Computed values

Formula, Space group, Theory, Hill shear modulus [GPa], Hill Young's modulus EH [GPa], Elastic constant C11 [GPa], Elastic constant C12 [GPa], Elastic constant C13 [GPa], Elastic constant C33 [GPa]
AuMnS2, "R-3m, No. 166", PET-OMat-S (machine-learned potential), 34.94, 92.15, 107.7, 33.52, 81.20, 286.2
CePbCuO4, "I4mm, No. 107", SevenNet-0 (machine-learned potential), 23.13, 57.91, 156.6, 89.52, 7.94, 18.36
ordered W0.25Mo0.75N, "P-6m2, No. 187", SevenNet-0 (machine-learned potential), 106.7, 291.5, 496.4, 314.1, 227.9, 757.6
PbAl2HfO6, "P-3m1, No. 164", SevenNet-l3i5 (machine-learned potential), 53.14, 142.2, 179.4, 107.0, 127.0, 286.0